DFT results

At the SevenNet-0 (machine-learned potential) level, a nanosheet of indium monoselenide (InSe) (both in-plane lattice constants changed by +4.8%) shows an E<sub>strain</sub> of 29.90 meV/atom and a mean in-plane 2D stress (positive = tensile) of 2.573 N/m. At the GFN1-xTB (tight binding) level, Ga5AlAs6 (Cm) (-1% biaxial strain in the (001) plane) shows an E<sub>strain</sub> of 1.508 meV/atom and an avg. in-plane stress (+ = tension) of -1.045 GPa. At the RPBE level, a nanosheet of gallium(II) sulfide (GaS) (both in-plane lattice constants changed by +2.4%) shows an E<sub>strain</sub> of 8.430 meV/atom and a mean in-plane 2D stress (positive = tensile) of 1.964 N/m. According to GGA-PBEsol, trigonal Mg<sub>3</sub>SeTe<sub>2</sub> (#156) ((0001) in-plane biaxial strain of +1%, no out-of-plane cell relaxation) has an E<sub>strain</sub> of 1.639 meV/atom and an avg. in-plane stress (+ = tension) of 0.864 GPa. According to SevenNet-0 (machine-learned potential), ZrTiSi4 (Pmmn) (+3% biaxial strain in the (010) plane, other dimensions held) has an E<sub>strain</sub> of 22.04 meV/atom and an avg. in-plane stress (+ = tension) of 7.136 GPa. At the GGA-PBEsol level, monoclinic MgCd<sub>2</sub>ZnO<sub>4</sub> (#6) ((001) biaxial strain, ε = +3.6%) shows an E<sub>strain</sub> of 11.00 meV/atom and an avg. in-plane stress (+ = tension) of 3.819 GPa. At the MACE-MPA-0 (machine-learned potential) level, orthorhombic Co<sub>2</sub>SnSi (#44) ((100) biaxial strain, ε = -3%) shows an E<sub>strain</sub> of 24.20 meV/atom and an avg. in-plane stress (+ = tension) of -8.806 GPa. According to MACE-MPA-0 (machine-learned potential), ScZnInO4 (R3m) (+0.75% biaxial strain in the (11-20) plane) has an E<sub>strain</sub> of 0.894 meV/atom and an avg. in-plane stress (+ = tension) of 1.455 GPa. At the r2SCAN+rVV10 level, tetragonal InGa<sub>5</sub>Sc<sub>2</sub>N<sub>8</sub> (#111) (+2% uniaxial deformation along [001]) shows an E<sub>strain</sub> of 2.075 meV/atom and an axial stress under uniaxial loading (tensile positive) of 2.728 GPa. At the GFN1-xTB (tight binding) level, monoclinic InGa<sub>4</sub>AlN<sub>6</sub> (#8) ((010) biaxial strain, ε = -2%) shows an E<sub>strain</sub> of 6.304 meV/atom and an avg. in-plane stress (+ = tension) of -3.787 GPa. According to PET-OMat-S (machine-learned potential), HfTi7Si8 (Cm) (-0.8% uniaxial strain along [010]) has an E<sub>strain</sub> of 0.563 meV/atom and an axial stress under uniaxial loading (tensile positive) of -1.461 GPa. According to SevenNet-l3i5 (machine-learned potential), monoclinic RuCo (#6) ((001) biaxial strain, ε = +0.75%) has an E<sub>strain</sub> of 1.731 meV/atom and an avg. in-plane stress (+ = tension) of 2.912 GPa. At the MACE-MPA-0 (machine-learned potential) level, Pb2TiMnO6 (P4/mmm) (-1% biaxial strain in the (001) plane) shows an E<sub>strain</sub> of 2.173 meV/atom and an avg. in-plane stress (+ = tension) of -2.861 GPa. According to GGA-PBE, tetragonal Ba<sub>2</sub>ZrTe<sub>4</sub> (#139) ((001) biaxial strain, ε = -0.8%) has an E<sub>strain</sub> of 1.236 meV/atom and an avg. in-plane stress (+ = tension) of -0.608 GPa. According to SevenNet-0 (machine-learned potential), TiIr3O8 (P2/m) (+2% uniaxial strain along [001]) has an E<sub>strain</sub> of 1.038 meV/atom and an axial stress under uniaxial loading (tensile positive) of 1.521 GPa. According to GGA-PBE, monoclinic MgCdZnO<sub>3</sub> (#8) ((001) biaxial strain, ε = +3%) has an E<sub>strain</sub> of 9.738 meV/atom and an avg. in-plane stress (+ = tension) of 3.805 GPa. At the DFT-LDA level, hexagonal WSTe (#187) (+2.4% uniaxial deformation along [11-20]) (remark: doubtful: it includes the strain energy of another functional's geometry) shows an E<sub>strain</sub> of 8.723 meV/atom. At the GGA-PBEsol level, enargite-type copper selenophosphate ((100) biaxial strain, ε = +1%) shows an E<sub>strain</sub> of 1.477 meV/atom and an avg. in-plane stress (+ = tension) of 1.271 GPa. At the PET-OMAD-S+D3(BJ) (machine-learned potential) level, W2Mo2S3Se5 (P3m1) (+1.6% biaxial strain in the (0001) plane) shows an E<sub>strain</sub> of 7.517 meV/atom and an avg. in-plane stress (+ = tension) of 4.121 GPa. According to PET-OMat-S (machine-learned potential), tetragonal Zn<sub>2</sub>SSe (#115) (-1.2% uniaxial deformation along [001]) has an E<sub>strain</sub> of 0.536 meV/atom and an axial stress under uniaxial loading (tensile positive) of -0.638 GPa. According to PET-MAD-S 1.6 (machine-learned potential), trigonal InGaAsSb (#156) ((0001) biaxial strain, ε = -0.5%) has an E<sub>strain</sub> of 0.434 meV/atom and an avg. in-plane stress (+ = tension) of -0.491 GPa. According to DFT-LDA, a sheet of Sb2Se2Te (+3% biaxial strain in its plane) (remark: doubtful) has an E<sub>strain</sub> of 12.69 meV/atom. At the PET-MAD-S 1.6 (machine-learned potential) level, monoclinic Al<sub>6</sub>P<sub>2</sub>As<sub>3</sub>Sb (#8) (+1.6% uniaxial deformation along [001]) shows an E<sub>strain</sub> of 2.516 meV/atom and an axial stress under uniaxial loading (tensile positive) of 2.165 GPa. At the Stillinger-Weber (force field) level, monoclinic HgZn<sub>5</sub>Se<sub>6</sub> (#6) ((001) biaxial strain, ε = +2%) shows an E<sub>strain</sub> of 7.160 meV/atom and an avg. in-plane stress (+ = tension) of 2.426 GPa.